We ran a collision-limit estimate on PBE0-D3(BJ) on the gas-phase reaction Mg(SiMe3)Cl → MgCl + SiMe3 (remark: not checked against measurements) and found that its log10 of an upper bound on the high-pressure rate constant in s⁻¹ (200 °C) is -6.7, its log10 of an upper bound on the high-pressure rate constant in s⁻¹ (300 °C) is -2.4 and its log10 of an upper bound on the high-pressure rate constant in s⁻¹ (400 °C) is 0.7. We ran a collision-limit estimate on r2SCAN-D4//PBE0-D3(BJ) on the gas-phase reaction Ga(NH2)(NMe2)2 → Ga(NH2)(NMe2) + NMe2 (remark: not checked against measurements) and found that its log10 of an upper bound on the high-pressure rate constant in s⁻¹ (200 °C) is -10.7, its log10 of an upper bound on the high-pressure rate constant in s⁻¹ (300 °C) is -5.3 and its log10 of an upper bound on the high-pressure rate constant in s⁻¹ (400 °C) is -1.6. We ran a collision-limit estimate on CCSD(T)//PBE0-D3(BJ) on the gas-phase reaction BiH2(SiH3) → BiH2 + SiH3 (remark: not checked against measurements) and found that its log10 of an upper bound on the high-pressure rate constant in s⁻¹ (200 °C) is -6.4, its log10 of an upper bound on the high-pressure rate constant in s⁻¹ (300 °C) is -2.3 and its log10 of an upper bound on the high-pressure rate constant in s⁻¹ (400 °C) is 0.5. When the gas-phase reaction GeH3(NEt2) → GeH2(NEt2) + H is calculated with a collision-limit estimate on PBE0-D3(BJ) (remark: not checked against measurements), the log10 of an upper bound on the high-pressure rate constant in s⁻¹ (200 °C) is -18.0, the log10 of an upper bound on the high-pressure rate constant in s⁻¹ (300 °C) is -11.9 and the log10 of an upper bound on the high-pressure rate constant in s⁻¹ (400 °C) is -7.6. When the gas-phase reaction Zr(NMe2)4 → Zr(NMe2)3 + NMe2 is calculated with a collision-limit estimate on ωB97M(2)//PBE0-D3(BJ) (remark: not checked against measurements), the log10 of an upper bound on the high-pressure rate constant in s⁻¹ (200 °C) is -21.4, the log10 of an upper bound on the high-pressure rate constant in s⁻¹ (300 °C) is -14.3 and the log10 of an upper bound on the high-pressure rate constant in s⁻¹ (400 °C) is -9.3. When the gas-phase reaction Zr(vinyl)(OMe)3 → Zr(OMe)3 + vinyl is calculated with a collision-limit estimate on ωB97M-V//PBE0-D3(BJ) (remark: not checked against measurements), the log10 of an upper bound on the high-pressure rate constant in s⁻¹ (200 °C) is -17.5, the log10 of an upper bound on the high-pressure rate constant in s⁻¹ (300 °C) is -11.0 and the log10 of an upper bound on the high-pressure rate constant in s⁻¹ (400 °C) is -6.5. We ran a collision-limit estimate on PBE0-D3(BJ) on the gas-phase reaction Be(OtBu)2 → Be(OtBu) + OtBu (remark: not checked against measurements) and found that its log10 of an upper bound on the high-pressure rate constant in s⁻¹ (200 °C) is -35.7, its log10 of an upper bound on the high-pressure rate constant in s⁻¹ (300 °C) is -26.1 and its log10 of an upper bound on the high-pressure rate constant in s⁻¹ (400 °C) is -19.4. When the gas-phase reaction Zr(NMe2)3(OEt) → Zr(NMe2)3 + OEt is calculated with a collision-limit estimate on ωB97M-V//PBE0-D3(BJ) (remark: not checked against measurements), the log10 of an upper bound on the high-pressure rate constant in s⁻¹ (200 °C) is -34.3, the log10 of an upper bound on the high-pressure rate constant in s⁻¹ (300 °C) is -24.9 and the log10 of an upper bound on the high-pressure rate constant in s⁻¹ (400 °C) is -18.4.